Cs15AgPd8I16Cl32 in Imm2, (101) surface by r²SCAN -> surface energy σ 0.1 J/m2
ClH32I7N8O32 in C2 by HSE06+D3 -> computed Eg (with SOC) 4.10 eV, crystal density 2.98 g/cc, E_compound − E_competing phases 352 meV atom⁻¹
TaBO4 in I41/amd by DD-r2SCANH with spin-orbit coupling -> bandgap difference (lowest direct − fundamental, DD-r2SCANH) 0.04 eV
half-Heusler TiNiGe in F-43m by GGA-PBEsol -> mean atomic volume 15 A^3/atom